First-principles data

With r²SCAN, we obtain for an In atom (bonded to 5 O at 2.00 to 2.29 Å) in a-InGaZnO (In:Ga:Zn = 4:1:1) (no defects, quench #6) (remark: such values missed their lab check, which had only other elements; a learned potential made the glass) a nuclear quadrupole interaction constant C_Q(¹¹⁵In) of -355 MHz and an asymmetry ηQ of the quadrupole coupling tensor of 0.48.

Calculations on an In atom (bonded to 5 O; 3.94 Å from the defect) at an O vacancy (charge +2; the missing O was bonded to 1 In and 2 Ga; nearest metals Ga at 1.7 Å, In at 2.3 Å, Ga at 2.9 Å, Ga at 3.0 Å and In at 3.5 Å) in a-InGaZnO (In:Ga:Zn = 3:2:1) with HSE06 on r2SCAN geometries (remark: such values missed their lab check, which had only other elements; a learned potential made the glass) yield a nuclear quadrupole interaction constant C_Q(¹¹⁵In) of -189 MHz.

Calculations on an In atom (bonded to 5 O; 2.98 Å from the defect) at interstitial H (charge -1; as H on metal; nearest metals In at 1.8 Å, In at 2.0 Å, In at 3.0 Å, In at 3.4 Å and Ga at 3.5 Å) in amorphous In-Ga mixed oxide with a molar In-to-Ga ratio of 2:1 with r²SCAN (remark: such values missed their lab check, which had only other elements; a learned potential made the glass; usually not the lowest form at this charge; includes a lasting rearrangement of the glass) yield a nuclear quadrupole interaction constant C_Q(¹¹⁵In) of 219 MHz and an asymmetry ηQ of the quadrupole coupling tensor of 0.23.

With HSE06 on r2SCAN geometries, we obtain for an In atom (bonded to 6 O at 2.20 to 2.34 Å) in a-InGaZnO (In:Ga:Zn = 2:3:1) (no defects, quench #7) (remark: such values missed their lab check, which had only other elements; a learned potential made the glass; the sign means little, as η is near 1) a nuclear quadrupole interaction constant C_Q(¹¹⁵In) of -161 MHz.

With r²SCAN, we obtain for an In atom (bonded to 5 O and 1 H; to 6 O without the defect; 1.90 Å from the defect) at an O vacancy with one H 2.0 Å away (charge -1; as H on metal; the missing O was bonded to 3 In and 1 Zn; the metals nearest to the vacant site are Zn at 1.5 Å, In at 2.0 Å, In at 2.3 Å, In at 2.8 Å and In at 3.0 Å) in amorphous In-Zn mixed oxide with a molar In-to-Zn ratio of 1:1 (remark: such values missed their lab check, which had only other elements; a learned potential made the glass; it may ionize in a larger cell; metals trap two of the electrons, and in HSE06 such forms are almost never as stable as charge +1) a nuclear quadrupole interaction constant C_Q(¹¹⁵In) of -221 MHz and an asymmetry ηQ of the quadrupole coupling tensor of 0.50.

Calculations on an In atom (neighbours O at 2.03, 2.07, 2.08 and 2.13 Å; nearest metal In at 3.08 Å; 2.61 Å from the defect) at an O vacancy (charge +2; the missing O was bonded to 1 In and 3 Zn; nearest metals Zn at 1.9 Å, Zn at 2.4 Å, Zn at 2.4 Å, In at 2.6 Å and Zn at 3.1 Å) in amorphous In-Ga-Zn oxide (In:Ga:Zn = 2:1:2) with LAK on r2SCAN geometries (remark: such values missed their lab check, which had only other elements; a learned potential made the glass) yield a nuclear quadrupole interaction constant C_Q(¹¹⁵In) of 389 MHz and an asymmetry ηQ of the quadrupole coupling tensor of 0.46.

With r²SCAN, we obtain for an In atom (bonded to 5 O at 2.05 to 2.52 Å) in a-InGaZnO (In:Ga:Zn = 2:1:3) (no defects, quench #5) (remark: such values missed their lab check, which had only other elements; a learned potential made the glass; the sign means little, as η is near 1) a nuclear quadrupole interaction constant C_Q(¹¹⁵In) of 210 MHz and an asymmetry ηQ of the quadrupole coupling tensor of 0.92.

With HSE06 on r2SCAN geometries, we obtain for an In atom (with a share of the trapped electrons; neighbours O at 2.11, 2.15, 2.17 and 2.32 Å; nearest metal Ga at 2.62 Å; 2.23 Å from the defect) at an O vacancy (charge 0; the missing O was bonded to 2 In and 2 Ga; nearest metals Ga at 1.0 Å, Ga at 2.2 Å, In at 2.2 Å, In at 2.8 Å and Ga at 3.2 Å) in amorphous In-Ga mixed oxide with a molar In-to-Ga ratio of 1:5 (remark: such values missed their lab check, which had only other elements; a learned potential made the glass) a nuclear quadrupole interaction constant C_Q(¹¹⁵In) of -268 MHz and an asymmetry ηQ of the quadrupole coupling tensor of 0.76.

With LAK on r2SCAN geometries, we obtain for an In atom (neighbours O at 2.09, 2.13, 2.18, 2.18 and 2.18 Å; H at 1.87 Å; nearest metal In at 3.13 Å; 1.87 Å from the defect) at an O vacancy with one H 3.7 Å away (charge -1; as H on metal; the missing O was bonded to 3 In; the metals nearest to the vacant site are In at 1.9 Å, In at 2.0 Å, In at 2.4 Å, In at 2.7 Å and Zn at 4.0 Å) in amorphous In-Zn mixed oxide with a molar In-to-Zn ratio of 5:1 (remark: such values missed their lab check, which had only other elements; a learned potential made the glass; the structure isn't a minimum in HSE06; it may ionize in a larger cell; metals trap two of the electrons, and in HSE06 such forms are almost never as stable as charge +1) a nuclear quadrupole interaction constant C_Q(¹¹⁵In) of 152 MHz and an asymmetry ηQ of the quadrupole coupling tensor of 0.77.

With HSE06 on r2SCAN geometries, we obtain for an In atom (bonded to 5 O; 3.90 Å from the defect) at interstitial H (charge +1; as a hydroxyl; nearest metals Zn at 2.3 Å, In at 2.6 Å, In at 2.7 Å, In at 2.8 Å and In at 3.0 Å) in amorphous In-Zn mixed oxide with a molar In-to-Zn ratio of 2:1 (remark: such values missed their lab check, which had only other elements; a learned potential made the glass) a nuclear quadrupole interaction constant C_Q(¹¹⁵In) of 212 MHz.

With HSE06 on r2SCAN geometries, we obtain for an In atom (bonded to 5 O at 2.12 to 2.23 Å) in a-InGaZnO (In:Ga:Zn = 1:3:6) (no defects, quench #6) (remark: such values missed their lab check, which had only other elements; a learned potential made the glass) a nuclear quadrupole interaction constant C_Q(¹¹⁵In) of 202 MHz.

With HSE06 on r2SCAN geometries, we obtain for an In atom (bonded to 4 O; to 5 O without the defect; 2.20 Å from the defect) at an O vacancy holding one H (charge +1; as H on metal; the missing O was bonded to 2 In and 1 Ga; nearest metals Ga at 1.7 Å, In at 2.2 Å, In at 2.3 Å, In at 3.6 Å and In at 3.7 Å) in amorphous In-Ga mixed oxide with a molar In-to-Ga ratio of 1:1 (remark: such values missed their lab check, which had only other elements; a learned potential made the glass) a nuclear quadrupole interaction constant C_Q(¹¹⁵In) of 284 MHz.